First-principles data

NiGeO3 (01-12) surface [R-3, No. 148], O termination above O and NiGe
functional: r2SCAN+U
moment within spheres of topmost atoms (Ni): 1.66 μB